- calcite-type scandium borate: HSE06 magnetic moment 0.00 μB/atom
- Sr₂PdGe₂O₇ (C2/c, monoclinic): r2SCAN magnetic moment 0.00 μB/atom